Simulation summary

reaction of Si(OH)3-PH2 (a cluster model of phosphorus-doped silicon) with water in aqueous solution that cleaves the Si-P bond, extra explicit H2O: 3, medium: pure water, mechanism: associative | r²SCAN-D4/SMD//B3LYP-D4 (remark: this method missed its lab check; the change with temperature is unreliable) | lg(k/s⁻¹) per bond from Eyring theory in pure H2O at 80 °C: -0.1 | lg(k/s⁻¹) per bond from Eyring theory in pure H2O at 160 °C: 0.5
4H-silicon carbide (P6_3mc), P–vacancy defect pair (P_C–V_C), both defect sites at hexagonal (h) C positions, net magnetization 1 μB in charge state 0 and 0 μB in charge state -1 | DD-r²SCAN (remark: one charge is never the lowest (negative U); such values missed their lab check) | vertical luminescence energy for conduction-band electron capture, initial defect charge 0: 0.44 eV | vertical optical transition energy for electron ionization at q = -1: 1.82 eV | vertical emission energy for radiative capture of a hole by the defect in charge state -1: 1.69 eV | vertical optical transition energy for hole ionization at q = 0: 3.06 eV
amorphous Ga-Zn oxide (Ga:Zn = 5:1), O atom (bonded to 2 Ga and 1 Zn; 3.84 Å from the defect) at interstitial H (charge +1; as a hydroxyl; nearest metals Ga at 2.4 Å, Zn at 2.5 Å, Ga at 3.0 Å, Ga at 3.1 Å and Ga at 3.2 Å) | DFT (r2SCAN) (remark: not checked against measurements; a learned potential made the glass; without the cell's charged background, about 0.2 eV higher per unit of positive charge; with the core hole its sign may differ) | initial-state O 1s core-level shift (CLS) from the mean O binding energy in the defect-free film: -0.17 eV | initial-state O 1s core-level shift (CLS) from the same atom's binding energy in the pristine structure: 0.34 eV
cubic molybdenum (Mo) (Im-3m), interstitial-interstitial B–C complex, 108-site supercell, B–C distance 1.58 Å, no shared host neighbors, B coordinated by 4 Mo and C by 4 Mo | DFT (r2SCAN) (remark: not checked against measurements; the interaction reaches far, so further shells and periodic images may matter) | E_bind (> 0 attractive, < 0 repulsive): -0.973 eV
N adatom defect in free-standing monolayer MoSi2N4 | hybrid DFT (HSE06) (remark: such values missed their lab check) | E(0/+) - E_VBM: 0.18 eV | donor ionization energy (0/+): 2.11 eV | Fermi-level position of the +1/0 charge-state transition, with the vacuum level as zero: -5.62 eV | acceptor ionization energy (-/0): 1.19 eV | E_CBM - E(-/0): 1.10 eV | Fermi-level position of the 0/-1 charge-state transition, with the vacuum level as zero: -4.61 eV
monoclinic hafnium oxide (P2_1/c), S–Sn defect pair (S_O–Sn_Hf), charge -1, spin 1/2, on the O site with 3 Hf at a mean 2.08 Å, about C1 symmetry, nucleus: Hf with 7 O at 2.06 to 2.20 Å, 3.88 Å from the atom with the most spin | r²SCAN on HSE06 geometries (remark: this charge is never the stable one) | site spin magnetisation (Voronoi-cell integration): 0.010 electrons
bare W(110), C atom (in C8H10O2Ru; bonded to 2 H, C and Ru; one of 2 alike) of the adsorbed product of the step Ru(dmbd)(CO)3 → Ru(dmbd)(CO)2* + CO* (dmbd = 2,3-dimethylbutadiene), coverage 0.88 per nm² | RPBE ΔSCF on r²SCAN+rVV10 geometries (remark: not checked against measurements; the product may have lower forms; a charge-transfer final state, so the main line may lie higher) | core-level C 1s binding-energy shift (relative to C bonded to 2 H, C and Ru in gaseous Ru(dmbd)(CO)3, after adding the adsorbate-free surface's work function): -1.32 eV
isolated Ti adatom on Ta(110) under 3% biaxial compressive strain | r²SCAN+rVV10 (remark: functionals disagree on its spin) | dTS(ad–Ta), shortest, lowest-barrier hop: 2.61 Å | elevation above the unadsorbed surface's outermost atom at the activated state of the easiest hop: 2.08 Å | atoms-in-molecules (AIM) charge at the saddle point of the minimum-barrier hop: 0.59 e | magnitude of the adatom's Hirshfeld spin moment at the transition state of the lowest-barrier hop: 1.69 Bohr magnetons
amorphous In-Ga-Zn-O (In:Ga:Zn = 3:1:2), Ga atom (bonded to 4 O; 3.92 Å from the defect) at an O vacancy (charge 0; the missing O was bonded to 3 In; nearest metals In at 1.9 Å, In at 1.9 Å, In at 2.3 Å, Zn at 3.5 Å and Zn at 3.5 Å) | LAK on r²SCAN geometries (remark: such values missed their lab check; a learned potential made the glass) | gallium-71 quadrupolar coupling C_Q: 9.8 MHz
nitrogen substituting for oxygen in amorphous indium gallium oxide with In:Ga = 1:5, mean over 8 sites, the replaced O being surrounded by 3 Ga | hybrid DFT (HSE06) (remark: a learned potential made the glass; not checked against measurements, and a related check on crystals missed) | E(-/+) - E_VBM: 2.09 eV
β-Si3N4(0001) with 6.0 NH2 and 6.0 NH per nm², Ta atom (in C8H21N3Ta; bonded to 3 N, and to N of the surface) of the adsorbed product of the step N-Ta(NtBu)(NEt2)2* + NH3 → N-Ta(NtBu)(NH2)(NEt2)* + HNEt2 (earlier: Ta(NtBu)(NEt2)3 binds at N-H and loses NEt2 as HNEt2), coverage 0.67 per nm² | PBEsol ΔSCF on r²SCAN+rVV10 geometries (remark: not checked against measurements; the product may have lower forms; less sure for a transition metal in a compound) | core-level Ta 4f7/2 binding-energy shift (relative to Ta bonded to 4 N in gaseous Ta(NtBu)(NEt2)3): -0.45 eV
borophosphosilicate glass with three B and two P to 14 Si (modelled as Si28B6P4O75), reaction P-O + CH3OH → P-OCH3 + H-O of one molecule with one P-O bond, at one 1.57 Å bond picked as typical, with the attacked P bonded to 4 O, and the leaving O to 1 P and 1 Si at an angle of 123° to the bond | PBE0-D3(BJ) on r²SCAN+rVV10 geometries (remark: the same calculation in r2SCAN+rVV10 missed its lab check on reaction energies; the glass is a bond-switching model) | reaction energy ΔE referenced to the isolated molecule and the bare glass, negative if favorable: 0.08 eV
isolated H adatom on Nb(100) | RPBE (remark: the same calculation in r2SCAN+rVV10 missed its lab check on barriers) | adatom migration barrier for hopping in the most favourable direction: 0.279 eV
GaSb (F-43m) with Zn on 3.12% of the Ga sites (5.5×10²⁰ cm⁻³), periodic array of neutral dopants, at the undoped r2SCAN+rVV10 lattice, no spin-orbit coupling | TASK on r²SCAN geometries (remark: not checked against measurements) | relative band velocity at EF (doped/undoped, with the dopant-array band-folding correction): 0.99 | Fermi-surface spectral weight of the unfolded band: 97 % | Zn band character at EF: 1.4 % | site-projected band weight at the Fermi surface (replaced atom, before doping): 0.7 %
amorphous In-Ga-Zn-O (In:Ga:Zn = 1:3:6), O atom (neighbours Ga at 1.83 Å (which has 4 O), Ga at 1.84 Å (4 O), Zn at 1.99 Å (4 O)), sample 7, generated by quenching, no defect introduced, smeared by 1 eV, energy axis anchored to the peak position measured for ZnO | r²SCAN with half a core hole (remark: not checked against measurements; a learned potential made the glass) | X-ray absorption cross-section σ at O K-edge peak 1 of 3: 1.11 Mb | σ_abs at O K-edge peak 2 of 3: 1.11 Mb | photoabsorption cross-section σ at the 3rd of 3 O K-edge peaks: 1.08 Mb
hydroxylated wurtzite ZnO(0001) with a bridging OH density of 5.6 × 10¹⁴ cm⁻², O atom (in HO2; bonded to O, and to 2 Zn of the surface) of the adsorbed product of the step OH* + H2O2 → OOH* + H2O, adsorption density 0.92 nm⁻² | r²SCAN ΔSCF on r²SCAN+rVV10 geometries (remark: not checked against measurements; the slab has an unscreened polarization field; the product may have lower forms; less sure, as electrons probably drifted into a level that the hole pulls down) | ΔBE(O 1s) vs. O bonded to H and O in H2O2(g): -6.17 eV | O 1s final-state shift referenced to the O bonded to O and H in H2O2(g): -3.28 eV
fcc Al Σ19(331)[1-10] STGB containing a solute Cu atom, one solute per 0.87 nm² of boundary area | DFT (r2SCAN) (remark: only its sign was checked against measurements) | Rice-Wang change in work of separation per solute atom, solute left in its as-cleaved position (negative if embrittling): 0.56 eV | ΔW_sep (solute at its as-cleaved surface site): 0.10 J m⁻²
bare Ge(001)-2×1 surface, reaction B(CH3)3(g) → B(CH3)2* + CH3* (dissociative adsorption; the two halves go to the two atoms of one dimer) at whichever two nearby dimer atoms give the lowest path (bare Ge and bare Ge), 2.56 nm² surface cell | r²SCAN+rVV10 | bond distance of the new B-Ge bond in the product state: 2.07 Å | bond distance of the new C-Ge bond in the product state: 1.97 Å
O interstitial in amorphous In-Ga-Zn-O (In:Ga:Zn = 10:1:1), per-site values, averaged | DFT (r2SCAN) (remark: a learned potential made the glass; not checked against measurements; it may sooner change its charge at most sites; a lower hop is often missed) | lowest single-hop barrier (charge -2, the spare oxide ion moves on): 0.94 eV | lowest single-hop barrier (charge 0, the O-O bond passes to another pair of O): 1.05 eV
hexagonal aluminum nitride (AlN) (P6_3mc), (10-10) cleavage through a layer of substitutional S on N sites, hexagonal wurtzite, sulfur at 1.62 atoms per nm² or 1 per 4 primitive cells in the plane, uncharged cell, to be split between atomic planes 1.79 Å apart exposing Al and N on both surfaces, S embedded in the host before separation | DFT (r2SCAN) | S Bader charge: -1.68 e | closest S-Al contact: 2.206 Å | local magnetic moment on S: 0.00 Bohr magnetons | elongation along the sheet normal: 0.12 Å
(2×1) Si(100) with one iodine atom chemisorbed on each atom of the surface dimers, etch step (*Si)2(*SiI)SiI + H2O(g) → (*Si)2SiI(OH) + *SiHI (H2O breaking the Si-Si dimer bond), 1.18 nm² surface cell | r²SCAN+rVV10 (remark: includes the strain of a crowded layer) | Si-O distance at the transition state (a bond that the reaction forms): 1.78 Å | Si-H distance at the transition state (a bond that the reaction forms): 1.78 Å | scissile O–H bond length in the transition structure: 1.19 Å | scissile Si–Si bond length in the transition-state geometry: 3.09 Å | lower bound on the wavenumber of the unstable (imaginary) mode at the TS: 1084 cm^-1
α-alumina, Mn incorporated on the Al sublattice, charge +1, spin 3/2, about C3 symmetry, nucleus: Al with 6 O at 1.85 to 1.97 Å, 3.49 Å from the atom with the most spin, mean of 3 alike | r²SCAN on HSE06 geometries | site spin magnetisation (Voronoi-cell integration): 0.001 electrons
orthorhombic rhodium silicide (RhSi) (Pnma), sulfur trapped by the rhodium vacancy, S with 4 Si and 1 Rh neighbors, including Rh vacancy formation, chemical potentials from gaseous S2 for S and the pure element for Rh | r²SCAN+rVV10 on rescaled r²SCAN geometries (remark: not checked against measurements) | E_sol (no ZPE): 2.47 eV | dissolution energy with r2SCAN zero-point correction: 2.51 eV
gaseous Ir(PH2)F5 | ωB97M-V//ωB97X-D3(BJ) (remark: spin-contaminated; a ground state's spin is unsure; a species has a lower, rearranged form; strong spin-orbit coupling is left out) | energy of the quartet relative to the doublet: 3.8 kJ/mol